DFT results

crystal; space group; system; functional; shortest B-Al interatomic distance [Å]; shortest B-Nb interatomic distance [Å]; distance from B to the nearest ideal Nb lattice site (vacant) [Å]
tetragonal Al3Nb; I4/mmm, no. 139; B bound to the Nb vacancy, B next to 4 Al and 1 Nb; r²SCAN; 2.05; 2.42; 1.48